* gaseous ReOCl2, name: dichlorooxorhenium: PBE0-D3(BJ)//ωB97X-D3(BJ) (remark: not checked against measurements; a ground state's spin is unsure) adiabatic ionization energy 8.95 eV
* gaseous GaMe2I, name: iododimethylgallium: ωB97M-V//ωB97X-D3(BJ) (remark: not checked against measurements) adiabatic ionization energy 8.68 eV, EA_ad 0.64 eV
* gaseous CoCl(NH3), name: amminechlorocobalt: ωB97M-V//ωB97X-D3(BJ) (remark: not checked against measurements) adiabatic ionization energy 7.44 eV
* gaseous MoCl5(SMe2), name: pentachloro(dimethyl sulfide)molybdenum: B2GP-PLYP-D3(BJ)//ωB97X-D3(BJ) (remark: not checked against measurements; a ground state's spin is unsure) adiabatic ionization energy 8.15 eV
* gaseous NH2NHCH2: ωB97M-V//ωB97X-D3(BJ) (remark: not checked against measurements) adiabatic ionization energy 5.96 eV
* gaseous GeF4, name: germanium tetrafluoride: r2SCAN-D4//ωB97X-D3(BJ) (remark: not checked against measurements) adiabatic ionization energy 14.30 eV, vertical EA 0.25 eV, EA_ad 1.56 eV, vertical detachment energy (VDE) of the anion 3.61 eV
* gaseous HfPhCl2, name: dichloro(phenyl)hafnium: ωB97M-V//ωB97X-D3(BJ) (remark: not checked against measurements) IE_ad (rearranged cation structure) 6.63 eV
* gaseous Te(NH2), name: amidotellurium: PBE0-D3(BJ)//ωB97X-D3(BJ) (remark: not checked against measurements; a ground state's spin is unsure) adiabatic ionization energy 8.11 eV
* gaseous RuF4, name: ruthenium tetrafluoride: CCSD(T)//ωB97X-D3(BJ) (remark: not checked against measurements; a ground state's spin is unsure) adiabatic ionization energy 11.76 eV
* gaseous IF7, name: iodine heptafluoride: CCSD(T)//ωB97X-D3(BJ) (remark: not checked against measurements) adiabatic ionisation energy (cation relaxes to weakly associated fragments) 11.80 eV, vertical EA 3.20 eV, EA_ad 4.31 eV, vertical detachment energy (VDE) of the anion 5.27 eV
* gaseous CF3OCHF2, name: difluoromethyl trifluoromethyl ether: PBE0-D3(BJ)//ωB97X-D3(BJ) (remark: the ion is at best metastable) adiabatic ionization energy 12.39 eV
* gaseous CoF2(OH), name: difluoro(hydroxo)cobalt: B2GP-PLYP-D3(BJ)//ωB97X-D3(BJ) (remark: not checked against measurements; a ground state's spin is unsure) adiabatic ionization energy 11.61 eV
* gaseous MoCl4(NEt2), name: tetrachloro(diethylamido)molybdenum: B2GP-PLYP-D3(BJ)//ωB97X-D3(BJ) (remark: not checked against measurements; the ion is at best metastable) adiabatic ionization energy 7.81 eV
* gaseous Zn(NC4H8), name: (pyrrolidino)zinc: ωB97M-V//ωB97X-D3(BJ) (remark: not checked against measurements) adiabatic ionization energy 7.02 eV
* gaseous RhH2F, name: fluorodihydridorhodium: PBE0-D3(BJ)//ωB97X-D3(BJ) (remark: not checked against measurements; a species has a lower, rearranged form; a ground state's spin is unsure) IE_ad (rearranged cation structure) 9.26 eV
* gaseous Rh(NO), name: nitrosylrhodium: ωB97M-V//ωB97X-D3(BJ) (remark: not checked against measurements; unsure, as CCSD(T) disagrees) adiabatic ionization energy 7.81 eV